DFT results

Within PET-OMat-S (machine-learned potential), MoNiCu5 (Cm) is found to have a Hill-averaged shear modulus GH of 47.55 GPa, a Hill-averaged Young's modulus of 130.3 GPa, a Poisson's ratio from the Hill-averaged bulk and shear moduli of 0.370, a longitudinal wave speed cL in a polycrystal of 5.031 km/s, a transverse sound velocity vt of the polycrystalline aggregate of 2.282 km/s and a Debye characteristic temperature from elastic data of 332.1 K.
Sc4AlSiNO8 (P2_1/c) was studied in MACE-MPA-0 (machine-learned potential), where its Hill-averaged shear modulus GH equals 66.08 GPa, its Hill-averaged Young's modulus equals 171.9 GPa, its Poisson's ratio from the Hill-averaged bulk and shear moduli equals 0.301, its longitudinal wave speed cL in a polycrystal equals 8.082 km/s, its transverse sound velocity vt of the polycrystalline aggregate equals 4.313 km/s and its Debye characteristic temperature from elastic data equals 631.1 K.
Within PET-OMat-S (machine-learned potential), NiAuZn10 (Imm2) is found to have a Hill-averaged shear modulus GH of 35.87 GPa, a Hill-averaged Young's modulus of 95.38 GPa, a Poisson's ratio from the Hill-averaged bulk and shear moduli of 0.330, a longitudinal wave speed cL in a polycrystal of 4.017 km/s, a transverse sound velocity vt of the polycrystalline aggregate of 2.026 km/s and a Debye characteristic temperature from elastic data of 278.0 K.
Within SevenNet-0 (machine-learned potential), Rb4KH5 (R-3m) is found to have a Hill-averaged shear modulus GH of 6.83 GPa, a Hill-averaged Young's modulus of 17.75 GPa, a C11 of 23.71 GPa, a C12 of 10.42 GPa, a C13 of 10.48 GPa and a C33 of 22.38 GPa.
Within PET-OMat-S (machine-learned potential), Au2AlInO4 (R-3m) is found to have a Hill-averaged shear modulus GH of 41.81 GPa, a Hill-averaged Young's modulus of 113.8 GPa, a C11 of 177.9 GPa, a C12 of 84.93 GPa, a C13 of 98.36 GPa and a C33 of 375.6 GPa.
FePtCo14 (Amm2) was studied in PET-OMat-S (machine-learned potential), where its Hill-averaged shear modulus GH equals 91.20 GPa, its Hill-averaged Young's modulus equals 225.5 GPa, its Poisson's ratio from the Hill-averaged bulk and shear moduli equals 0.236, its longitudinal wave speed cL in a polycrystal equals 5.163 km/s, its transverse sound velocity vt of the polycrystalline aggregate equals 3.035 km/s and its Debye characteristic temperature from elastic data equals 446.6 K.
Within PET-OMat-S (machine-learned potential), Y2Ni4AlSi3 (P-4m2) is found to have a Hill-averaged shear modulus GH of 59.02 GPa, a Hill-averaged Young's modulus of 153.9 GPa, a C11 of 209.5 GPa, a C12 of 66.92 GPa, a C13 of 110.9 GPa and a C33 of 183.4 GPa.
Pt2ZrTeSe5 (Cm) was studied in MACE-MPA-0 (machine-learned potential), where its Hill-averaged shear modulus GH equals 6.07 GPa, its Hill-averaged Young's modulus equals 16.66 GPa, its Poisson's ratio from the Hill-averaged bulk and shear moduli equals 0.373, its longitudinal wave speed cL in a polycrystal equals 2.073 km/s, its transverse sound velocity vt of the polycrystalline aggregate equals 0.933 km/s and its Debye characteristic temperature from elastic data equals 105.0 K.